DFT results

We ran HSEsol on normal spinel Fe2ZnO4 and found that its cell parameter a is 8.366 Å. In the lab, it shows a = 8.44 Å (spinel, 298 K, furnace reacted at 800 C, slightly off stoichiometry, about 5% unreacted oxides, powder X-ray diffraction).